Computed values

Task: estimate the HISS+SOC result for orthorhombic La5FeAg2 (Pbam).
Answer: density of states within about 0.4 eV of the Fermi energy 0.878 states/eV per atom